formula & system & theory & minimum Re-Re interatomic distance in the cluster [Å] & min. distance to a surface tantalum atom [Å] & net Bader charge of the cluster [e] & Σm_Hirshfeld over the cluster atoms (spin only) [μB] & binding energy of the cluster to the surface, relative to the free cluster in the same frozen geometry (positive if bound) [eV] \\
\hline
rhenium cluster (n = 6) on a bare theta-phase TaN(0001) substrate with an tantalum-terminated surface & minimum-energy surface-parallel geometry & DFT (PBEsol) & 2.40 & 2.45 & -2.95 & 0.0 & 25.33 \\